DFT results

crystal & case & theory & remark & result \\
\hline
near-interface V_N, Si3N4 on the polar faces of GaN & Ga-face (0001) GaN/a-Si3N4 interface 1, 5.1 Å into the Si3N4 & TASK & one site in one model; a metastable level in HSE06; the glass itself may hold the carrier; includes a wider rearrangement of the stack; the carrier is trapped on other atoms nearby; its rebonding leaves an atom further out short of a bond; the same calculation in HSE06 missed its lab check & Et − Ev (+3/+2), GaN 0.85 eV \\
nitrogen vacancy near the Al2SiO5/GaN(0001) interface & 0.8 Å deep in GaN from interface 2, the N-polar (000-1) face of GaN in contact with Al2SiO5, coordinated by 3 Ga and 1 Si & TASK & one site in one model; includes a wider rearrangement of the stack; the same calculation in HSE06 missed its lab check & Et − Ev (+3/+1), GaN 0.22 eV; Et − Ev (+1/-1), GaN 3.05 eV \\
V_O–H pair near the SiO2/GaN heterointerface on the polar faces & N-face (000-1) GaN/a-SiO2 interface 2, 1.4 Å into the SiO2 & HISS & one site in one model; one charge is only metastable; the passivant doesn't stay bonded at the defect; its depth differs with its charge; the same calculation in HSE06 missed its lab check & Et − Ev (+1/-1), GaN 4.10 eV \\
H-decorated V_N near the interface between HfO2 and GaN(0001) & in the GaN, 1.5 Å away from interface 1 with HfO2, gallium face (0001) & r²SCAN & one site in one model; a metastable level in HSE06; includes a wider rearrangement of the stack; its depth differs with its charge; the same calculation in HSE06 missed its lab check & Et − Ev (+1/0), GaN 1.85 eV \\
gallium vacancy in the vicinity of the interface between a pseudomorphic Al0.25Ga0.75N layer and GaN(0001) & d = 6.1 Å into Al0.25Ga0.75N from interface 2, (000-1) N-face of GaN abutting Al0.25Ga0.75N, NN: 4 N & HSE06 & one site in one model; a metastable level; a broken-symmetry spin state; this method missed its lab check & Et − Ev (+1/0), GaN 0.60 eV; conduction band minimum of GaN minus the (+1/0) charge transition level 2.61 eV; Et − Ev (+1/0), Al0.25Ga0.75N 0.87 eV; conduction band minimum of Al0.25Ga0.75N minus the (+1/0) charge transition level 2.84 eV \\
an N vacancy with added OH near the interface of Al2O3 on GaN(0001) & 1.5 Å into the GaN from interface 1, the Ga face, (0001), of GaN against Al2O3 & r²SCAN & one site in one model; the passivant doesn't stay bonded at the defect; the same calculation in HSE06 missed its lab check & Et − Ev (+2/0), GaN 1.48 eV \\